DFT results

Formula & Space group & Theory & Hole mass (along b) [m_e] & Hole mass (at 10° from a) [m_e] & Hole mass (at 10° from the normal to the ab plane) [m_e] \\
\hline
monoclinic RbMgInAs2 & C2/m & r2SCAN+rVV10 & 0.62 & 0.66 & 3.7 \\